crystal	space group	system	theory	result
CaCoN	P4$_{2}$/mmc, no. 131	(102) surface	GGA-PBEsol	surface energy per unit area 1.53 J/m²
Zn$_{2}$GeSe$_{4}$	I$\bar{4}$, no. 82	-	HSE	calculated E$_{g}$^dir 2.04 eV; crystal density 5.09 g/cm^3; energy above the convex hull of competing phases 28 meV atom⁻¹
Cu$_{5}$AlO$_{3}$S	P1, no. 1	-	r2SCAN+rVV10	average volume per atom 12.1 Å^3/atom
NbO(SeO3)F	P21/c	-	r2SCAN+rVV10	average volume per atom 14.0 Å^3/atom
Nb$_{2}$VO$_{4}$	Pbcn, no. 60	-	r2SCAN+U	calculated electronic band gap 1.56 eV
Na$_{2}$AgCr$_{2}$O$_{8}$	P$\bar{1}$, no. 2	-	HSE	average volume per atom 15.4 Å^3/atom
wurtzite-derived Mg$_{2}$SbN$_{3}$	-	-	diffusion Monte Carlo on cohesion (with LDA's fixed nodes)	DMC cohesive energy 3.98 eV/atom
Mg$_{2}$VSe$_{4}$F	Pnnm, no. 58	-	r2SCAN+rVV10	formation enthalpy -1.37 eV/atom
Ca$_{2}$AlVO$_{6}$	Cc, no. 9	-	HSE	calculated electronic band gap 2.72 eV
PtAu$_{2}$O$_{5}$	Pmma, no. 51	-	r²SCAN	crystal density 9.59 g/cm^3; cohesive energy per atom 3.58 eV/atom; electronic density of states at the Fermi level N(E$_{F}$) 0.194 per eV per atom
Cu2SiO4	P2/c	-	r²SCAN	magnetic moment 0.00 μ_B/atom
VMoS4F	R3m	-	r2SCAN+rVV10	formation enthalpy -1.08 eV/atom
Zr$_{5}$B$_{3}$	R$\bar{3}$m, no. 166	-	r²SCAN	average volume per atom 17.8 Å^3/atom
Mn$_{2}$Ti$_{5}$N$_{8}$	I4/mmm, no. 139	-	r²SCAN	bulk modulus B$_{0}$ 241 GPa
BiAsS$_{3}$	P2$_{1}$/c, no. 14	-	r2SCAN+rVV10	average volume per atom 23.9 Å^3/atom
InVTe$_{3}$	C2/c, no. 15	-	r2SCAN+rVV10	formation enthalpy -0.37 eV/atom